DFT results

Within r2SCAN, Al2Cu3RhNb2 [P3m1] (cell parameters taken from Hf2RhCu3Al2) is found to have a density of states within about 0.2 eV of the Fermi level of 0.461 states/eV per atom.
Cr2Zr3C2N3 [I4mm] was studied in HSE06, where its net magnetic moment equals 0.56 μB/atom.